the aqueous cleavage of the Ge-Si bond of Ge(OH)2F-SiH3 (a cluster model of SiGe) by F⁻ (3 further explicit waters, etchant at 1 mol/L, associative path) was studied in LC-ωPBE-D3(BJ)/SMD//B3LYP-D4 (remark: this method missed its lab check; B3LYP-D4 and ωB97M-V disagree, so the saddle may be misplaced; ωB97M-V's barriers for Ge and SiGe are far above those from measured etch rates), where its Gibbs energy barrier at 25 °C (largest rise from the reactants or any minimum reached first) equals 173.5 kJ/mol and its log10 of the Eyring rate per bond in s⁻¹ (25 °C, 1 mol/L of etchant) equals -17.6.
Within harmonic transition-state theory on rev-vdW-DF2, the reaction Ta(NH2)Br5* → Ta(HBr)(NH)Br4* on N-terminated ε-TaN(10-11) (remark: this method missed its lab check on barriers; the barrier may be far too high, as the path may not begin at the reactant's lowest pose) is found to have a log10 of the forward rate constant in s⁻¹ (200 °C) of -7.3, a log10 of the forward rate constant in s⁻¹ (300 °C) of -3.8, a log10 of the forward rate constant in s⁻¹ (400 °C) of -1.3 and a log10 of the backward rate constant in s⁻¹ (300 °C) of 6.8.
Within r2SCAN+rVV10, the etch step CH2F2(g) → CH2F (on 1 N) + F (on 1 Ga) (CH2F2 breaking its C-F bond) on bare GaN(10-10) (0.99 nm² cell) is found to have a highest occupied level of the slab (before the step, relative to vacuum) of -5.88 eV, a lowest unoccupied level of the slab (before the step, relative to vacuum) of -3.96 eV and a change in the cell's outward dipole (at the transition state, from the surface before the step) of 0.16 e Å.
the gas-phase reaction [ZnHI]2 → 2 ZnHI was studied in a collision-limit estimate on CCSD(T)//PBE0-D3(BJ) (remark: not checked against measurements), where its log10 of an upper bound on the high-pressure rate constant in s⁻¹ (200 °C) equals 9.2, its log10 of an upper bound on the high-pressure rate constant in s⁻¹ (300 °C) equals 10.5 and its log10 of an upper bound on the high-pressure rate constant in s⁻¹ (400 °C) equals 11.4.
Within r2SCAN+rVV10, zinc blende GaN with Si on 18.8% of the cation sites and compensating vacancies on 6.25% of the cation sites (stress-free, one quasi-random Ga36Si9N48 cell) (remark: not checked against measurements) is found to have an energy relative to the wurtzite phase of 33.7 meV per formula unit.
Within DFT (r2SCAN), an O atom (bonded to 2 Ga and 1 Zn; to 2 Ga and 2 Zn without the defect; 2.65 Å from the defect) at an O vacancy holding one H (charge -1; as H on metal; the missing O was bonded to 2 In, 1 Ga and 1 Zn; nearest metals In at 1.3 Å, In at 2.1 Å, Ga at 2.3 Å, Zn at 2.7 Å and Ga at 3.4 Å) in amorphous phase of InGaZnO$_4$ (3 K/ps quench) (remark: not checked against measurements; a learned potential made the glass; metals trap two of the electrons, and in HSE06 such forms are almost never as stable as charge +1; without the cell's charged background, about 0.2 eV higher per unit of positive charge; with the core hole its sign may differ) is found to have an initial-state O 1s binding-energy shift (relative to its element's mean in the defect-free film) of 0.24 eV and an initial-state O 1s binding-energy shift (relative to the same atom without the defect) of 0.21 eV.
polar orthorhombic (Pca21) ZrO2 with Si on 3.12% of the cation sites and uncompensated vacancies on 3.12% of the O sites (stress-free, one quasi-random Zr31SiO62 cell, uniform polarization reversal through the tetragonal structure) was studied in DFT (r2SCAN) (remark: not checked against measurements), where its switching barrier equals 21.2 meV per formula unit, its energy of the reversed state relative to the start, with the dopants left in place equals 14.2 meV per formula unit and its spontaneous polarization (half the charge switched along c) equals 47.8 μC/cm².
Within HSE06 + transition-state theory with a kT/h prefactor, an O₂Ge≡Ge• centre near the GeO$_2$/Ge(001) interface, model 2 (1.1 Å into the amorphous GeO2 from interface 1, total charge 0, reaction: Ge• + H2 → Ge-H + H) (remark: one path at one site in one model; not checked against measurements) is found to have a log10 of the zero-point-corrected forward rate per second (at 125 °C) of -1.7 and a log10 of the zero-point-corrected forward rate per second (at 400 °C) of 4.5.
fluorinated anatase TiO2(001), with 4.7 terminal F per nm² was studied in r2SCAN on r2SCAN+rVV10 geometries (remark: the real surface's full reconstruction is left out), where its electronic dielectric constant (in the middle of a thin slab, along its normal) equals 5.6.
Within transition-state theory on r2SCAN+rVV10, MoO2Cl2 adsorbed on a full inhibitor layer of butylphosphonic acid (bound by BuPO3H2 + OH* → PC4H10O3* + H2O; 3.3 per nm²) on amorphous HfO$_2$ with 6.7 OH per 100 Å² of surface (cell footprint 1.19 nm²) (remark: not checked against measurements; one patch of a glass that a learned potential made; the reference layer relaxed to a lower form; with estimated vibrations) is found to have a Arrhenius activation energy of molecular desorption (400 °C) of 0.68 eV, a log10 of the prefactor of molecular desorption in s⁻¹ (400 °C) of 17.8, a log10 of the rate constant of molecular desorption in s⁻¹ (250 °C) of 11.2 and a log10 of the rate constant of molecular desorption in s⁻¹ (400 °C) of 12.7.
The reaction SiH2Cl2(g) + H* → SiH2Cl* + HCl(g) (exchange with a surface group; the two bonds swap partners) at a surface Ge atom on H-covered Ge(111) (1.25 nm² cell) was studied in transition-state theory on rev-vdW-DF2//r2SCAN+rVV10 (remark: not checked against measurements), where its log10 of the rate of crossing the barrier in s⁻¹ (from the gas at 1 Torr, per free site, 300 °C) equals -12.2, its log10 of the rate of crossing the barrier in s⁻¹ (from the gas at 1 Torr, per free site, 400 °C) equals -10.0, its log10 of the rate of crossing the barrier in s⁻¹ (from the gas at 1 Torr, per free site, 500 °C) equals -8.4, its log10 of the rate constant of crossing the barrier in s⁻¹ (from the adsorbed state, 300 °C) equals -2.8 and its log10 of the rate constant of crossing the barrier in s⁻¹ (from the adsorbed state, 400 °C) equals -0.5.
gaseous Rh(NO) (name: nitrosylrhodium) was studied in PBE0-D3(BJ)//ωB97X-D3(BJ) (remark: not checked against measurements; the double hybrid and the other functionals disagree), where its vertical ionization energy equals 8.07 eV.
the gas-phase reaction Ir(MeCp)(cod) → Ir(MeCp) + cod (cod: 1,5-cyclooctadiene) was studied in a collision-limit estimate on CCSD(T)//PBE0-D3(BJ) (remark: not checked against measurements), where its log10 of an upper bound on the high-pressure rate constant in s⁻¹ (200 °C) equals -34.5, its log10 of an upper bound on the high-pressure rate constant in s⁻¹ (300 °C) equals -24.7 and its log10 of an upper bound on the high-pressure rate constant in s⁻¹ (400 °C) equals -17.8.
Within transition-state theory with Eckart tunneling on r2SCAN-D4//ωB97X-D3(BJ), the reaction AlH(CH$_3$)$_2$(g) + Si$_2$H$_6$(g) → Al(SiH$_3$)(CH$_3$)$_2$(g) + SiH$_4$(g) (remark: not checked against measurements) is found to have a log10 of the rate constant in cm³ molecule⁻¹ s⁻¹ (100 °C, high-pressure limit) of -21.6, a log10 of the rate constant in cm³ molecule⁻¹ s⁻¹ (200 °C, high-pressure limit) of -20.0, a log10 of the rate constant in cm³ molecule⁻¹ s⁻¹ (300 °C, high-pressure limit) of -19.0 and a log10 of the rate constant in cm³ molecule⁻¹ s⁻¹ (400 °C, high-pressure limit) of -18.3.
Within r2SCAN-D4/SMD//B3LYP-D4, the aqueous cleavage of the P-O bond of PO(OH)2-OSi(OH)3 (a cluster model of phosphosilicate glass) by water (helped by H3PO4) (3 additional explicit H₂O, etchant at 1 mol L⁻¹, associative reaction path) (remark: this method missed its lab check) is found to have a Gibbs energy barrier at 25 °C (largest rise from the reactants or any minimum reached first) of 104.3 kJ/mol and a log10 of the Eyring rate per bond in s⁻¹ (25 °C, 1 mol/L of etchant) of -5.5.
an isolated pair of neutral B and Nb atoms (lowest electronic state found) was studied in scalar-relativistic r2SCAN, where its energy of the next electron configuration found above the lowest (0.15 Å apart) equals 0.56 eV, its energy of the next electron configuration found above the lowest (0.3 Å apart) equals 0.05 eV, its energy of the next electron configuration found above the lowest (0.35 Å apart) equals 0.86 eV, its energy of the next electron configuration found above the lowest (0.4 Å apart) equals 0.87 eV, its energy of the next electron configuration found above the lowest (0.45 Å apart) equals 0.83 eV and its energy of the next electron configuration found above the lowest (0.5 Å apart) equals 0.79 eV.
Within transition-state theory on r2SCAN+rVV10, the reaction WF6 → WF5* + F* (with one of the surface's OH pulled off it and onto the W in the product's settled form, so that the unit has no bond to the surface) on Cu2O(100) with 5.6 bridging OH per nm² (a model of copper's native oxide) (1.43 nm² cell, gas at 10 Pa) (remark: this method missed its lab check on sticking probabilities; a lower path may exist; a product has no bond to the surface, and might desorb; the product can fall back, so it assumes a further step that takes 1 s; with estimated vibrations) is found to have a log10 of the net rate per site in s⁻¹, ignoring competing reactions (150 °C) of -4.7, a log10 of the net rate per site in s⁻¹, ignoring competing reactions (250 °C) of -6.3, a log10 of the net rate per site in s⁻¹, ignoring competing reactions (350 °C) of -7.5 and a log10 of the net rate per site in s⁻¹, ignoring competing reactions (450 °C) of -8.2.
The etch step (*Si)SiCl3 + *Si-Cl → *Si-*Si + SiCl4(g), where the two that stay were already bonded before the step (SiCl4 leaving, with a neighbour's Cl; once the site has reacted with 2 HCl) on Si(111), with one Cl on each top Si atom (1.15 nm² cell) was studied in r2SCAN+rVV10 (remark: this method missed its lab check on desorption; a better way to the gas may need less; includes the strain of a crowded layer), where its desorption energy of the gaseous product equals 0.56 eV.
wurtzite GaN with La on 4.17% of the cation sites (stress-free, one quasi-random Ga46La2N48 cell, single domain) was studied in hybrid DFT (HSE06) (remark: the same calculation in r2SCAN+rVV10 missed its lab check), where its piezoelectric constant d33 equals 3.1 pm/V, its piezoelectric constant d31 equals -1.6 pm/V, its piezoelectric constant d15 equals -3.8 pm/V and its piezoelectric constant d33,f of a clamped film (along c) equals 2.26 pm/V.
AlN(10-10), with one NH2 on each top Al and one H on each top N, after replacing 6.5 NH2 per nm² by Cl (simulation cell with a 0.93 nm² cross-section parallel to the surface) was studied in rev-vdW-DF2//r2SCAN+rVV10, where its shift of the vacuum level from the unmodified surface (against the potential deep in the slab) equals 2.36 eV.
a regular O atom near the interface of amorphous Al2O3 on amorphous InGaZnO4 (3.2 Å into the amorphous Al2O3 from interface 1, total charge +1, reaction: O-H → H on another O, sought towards the channel's middle) was studied in DFT (r2SCAN) (remark: one path at one site in one model; the products have a lower arrangement; not checked against measurements), where its reverse barrier equals 0.72 eV and its reaction energy (final less initial state) equals 0.11 eV.
Within LC-ωPBE-D3(BJ)/SMD//B3LYP-D4, Ge–Ge bond scission in GeH$_2$(GeH$_3$)-GeH$_3$ (Ge cluster model) by aqueous HF$_2$⁻ in the presence of NH$_4$⁺ (alternative to the most favorable pathway found, direct with no intermediate adduct, 3 additional explicit H₂O, 1 M preformed etchant complex) (remark: this method missed its lab check; rough, as a constrained structure stands in for a saddle; ωB97M-V's barriers for Ge and SiGe are far above those from measured etch rates) is found to have a Gibbs energy barrier at 25 °C (largest rise from the reactants or any minimum reached first) of 174.3 kJ/mol.
an antiparallel-stacked PtS$_2$ bilayer in the AbC AcB configuration (ε$_{biaxial}$ = +2%, registry given bottom first, anions in caps) was studied in HSE06 on r2SCAN+rVV10 geometries (remark: not checked against measurements), where its computed band gap equals 1.78 eV.
Within ωB97X-D3(BJ), gaseous BH(NHMe)2 (name: bis(methylamino)borane) is found to have a zero-point energy of 3.372 eV.